First-principles data

RPBE gives cubic Nb [Im-3m, #229] (tensile loading in the [110] direction, uniaxial stress state) (remark: not checked against measurements; in r2SCAN an instability sets in before the peak) an engineering tensile strain at the peak stress of 37.5 %. DFT-PBEsol predicts that tetragonal WSi2 [I4/mmm, #139] (C11b-type structure, tensile axis [001], uniaxial stress state) (remark: not checked against measurements; in r2SCAN an instability sets in before the peak) has an engineering tensile strain at the peak stress of 17.5 %. DFT-PBEsol predicts that RuAl [Pm-3m] (in tension along [221], other stresses relaxed) (remark: not checked against measurements; in r2SCAN an instability sets in before the peak) has an engineering tensile strain at the peak stress of 17.5 %. RPBE predicts that cubic AlAs [F-43m, #216] (tensile loading in the [111] direction, uniaxial stress state) (remark: not checked against measurements) has an engineering tensile strain at the peak stress of 16.2 %. DFT-PBEsol gives monoclinic HfO2 [P2_1/c, #14] (monoclinic baddeleyite phase, a < b < c, β = 100°, [100] tension, all other stress components relaxed) (remark: not checked against measurements; the crystal gives way abruptly) an engineering tensile strain at the peak stress of 12.2 %. RPBE gives cubic Mo [Im-3m, #229] (tensile loading in the [110] direction, uniaxial stress state) (remark: not checked against measurements; in r2SCAN an instability sets in before the peak) an engineering tensile strain at the peak stress of 30 %. RPBE gives cubic CeO2 [Fm-3m, #225] (fluorite lattice, pulled along [110], free to deform laterally and in shear) (remark: not checked against measurements; in r2SCAN an instability sets in before the peak) an engineering tensile strain at the peak stress of 25 %. RPBE gives InAs [F-43m] (in tension along [111], other stresses relaxed) (remark: not checked against measurements) an engineering tensile strain at the peak stress of 15 %. DFT-PBEsol gives cubic Ge [Fd-3m, #227] (tensile loading in the [221] direction, uniaxial stress state) (remark: not checked against measurements) an engineering tensile strain at the peak stress of 17.5 %. DFT-PBEsol predicts that CaF2 [Fm-3m] (fluorite-type structure, in tension along [110], other stresses relaxed) (remark: not checked against measurements; in r2SCAN an instability sets in before the peak) has an engineering tensile strain at the peak stress of 25 %. DFT-PBEsol predicts that cubic CoSi2 [Fm-3m, #225] (fluorite lattice, pulled along [210], free to deform laterally and in shear) (remark: not checked against measurements; in r2SCAN an instability sets in before the peak) has an engineering tensile strain at the peak stress of 32.5 %. DFT-PBEsol predicts that TiSi2 [Fddd] (C54 structure, axes b < a < c, in tension along [010], other stresses relaxed) (remark: not checked against measurements) has an engineering tensile strain at the peak stress of 20 %. DFT-r2SCAN predicts that cubic Rh [Fm-3m, #225] (tensile loading in the [110] direction, uniaxial stress state) (remark: not checked against measurements) has an engineering tensile strain at the peak stress of 10 %. RPBE gives hexagonal Si3N4 [P6_3/m, #176] (β-Si3N4 structure, uniaxial tensile stress along [0001]) (remark: not checked against measurements) an engineering tensile strain at the peak stress of 22.5 %. RPBE predicts that cubic Al3Sc [Pm-3m, #221] (L12-ordered, fully relaxed [100] tensile test) (remark: not checked against measurements; in r2SCAN an instability sets in before the peak) has an engineering tensile strain at the peak stress of 30 %. DFT-r2SCAN gives hexagonal MoP [P-6m2, #187] (WC-type phase, stretched in the [2-1-10] direction under uniaxial stress conditions) (remark: not checked against measurements) an engineering tensile strain at the peak stress of 15 %. DFT-PBEsol gives monoclinic Ga2O3 [C2/m, #12] (isostructural with β-Ga2O3, a > c > b, 104° between a and c, [001] tensile strain under uniaxial stress conditions) (remark: not checked against measurements; the functionals may not fail in the same way) an engineering tensile strain at the peak stress of 7.1 %. RPBE predicts that MoSi2 [I4/mmm] (C11b structure, in tension along [111], other stresses relaxed) (remark: not checked against measurements; in r2SCAN an instability sets in before the peak) has an engineering tensile strain at the peak stress of 16.8 %. DFT-PBEsol gives cubic BAs [F-43m, #216] (tensile loading in the [100] direction, uniaxial stress state) (remark: not checked against measurements) an engineering tensile strain at the peak stress of 32.5 %. DFT-PBEsol predicts that cubic GaP [F-43m, #216] (tensile loading in the [100] direction, uniaxial stress state) (remark: not checked against measurements) has an engineering tensile strain at the peak stress of 30 %. DFT-r2SCAN predicts that trigonal La2O3 [P-3m1, #164] (A-type structure, in tension along [0001], other stresses relaxed) (remark: not checked against measurements) has an engineering tensile strain at the peak stress of 15 %. DFT-r2SCAN gives GaN [P63mc] (wurtzite structure, in tension along [2-1-10], other stresses relaxed) (remark: not checked against measurements) an engineering tensile strain at the peak stress of 25 %. DFT-r2SCAN gives cubic MgO [Fm-3m, #225] (tensile loading in the [100] direction, uniaxial stress state) (remark: not checked against measurements; in r2SCAN an instability sets in before the peak) an engineering tensile strain at the peak stress of 17.5 %. RPBE predicts that cubic InP [F-43m, #216] (tensile loading in the [211] direction, uniaxial stress state) (remark: not checked against measurements) has an engineering tensile strain at the peak stress of 17.5 %. RPBE gives cubic GaAs [F-43m, #216] (tensile loading in the [221] direction, uniaxial stress state) (remark: not checked against measurements) an engineering tensile strain at the peak stress of 15.8 %. DFT-PBEsol predicts that orthorhombic NiSi [Pnma, #62] (structure type MnP, lattice parameters b < a < c, [100] tensile test under uniaxial stress conditions) (remark: not checked against measurements; not well converged with the k-mesh, so an early peak may not be real) has an engineering tensile strain at the peak stress of 3.8 %. DFT-r2SCAN predicts that cubic HfN [Fm-3m, #225] (tensile loading in the [100] direction, uniaxial stress state) (remark: not checked against measurements; in r2SCAN an instability sets in before the peak) has an engineering tensile strain at the peak stress of 11 %.